With MACE-MPA-0 (machine-learned potential), we obtain for TaTiBa2O6 (P4/mmm) an elastic constant C44 of 88.33 GPa. Calculations on Zr2TaC3 (I4/mmm) (with the lattice vectors of TaZr2N3) with WC yield a density of states within about 0.2 eV of the Fermi level of 0.232 states/eV per atom. With DFT-PBEsol, we obtain for As2FeAlSe6 (R3m) a density of states within about 0.2 eV of the Fermi level of 0.510 states/eV per atom. With DFT-PBEsol, we obtain for Pt2TiLi (Fm-3m) a volume of 14.1 Å³/atom.